Computed values

| formula | symmetry | case | theory | remark | result |
|---|---|---|---|---|---|
| LiO$_2$ | Pnnm, #58 | - | LDA | - | average DOS within approximately ±0.2 eV of the Fermi level 0.511 states/eV per atom |
| GePb$_8$C$_3$ | P3m1, #156 | -1% (0001) biaxial strain | rev-vdW-DF2 | doubtful | E$_{strain}$ 1.772 meV atom⁻¹ |
| Al$_2$Mn$_2$Ba | I4/mmm, #139 | - | r²SCAN | - | mean atomic volume 24 Å³ per atom |
| WRu8 | I4/mmm | - | BEEF-vdW | - | mean atomic volume 14 Å³ per atom |
| NiGe2F6 | C2/m | - | rev-vdW-DF2 | - | mass density 3.861 g/cm³; mean nearest-neighbor separation 1.913 Å; unit-cell edge length a 8.217 Å; length of lattice vector b 5.531 Å; lattice parameter c 6.030 Å; interaxial angle β in the conventional cell 93.65 degrees |
| Cd6SnSiNF | F-43m | - | HSE06 | - | E$_f$ 0.2 eV/atom |
| ZnSc2GeN4 | I-42m | - | PBEsol | - | calculated lowest direct bandgap 2.884 eV |
| CdI2-type NiO$_2$ | - | - | rev-vdW-DF2 | - | mean atomic volume 10 Å³ per atom |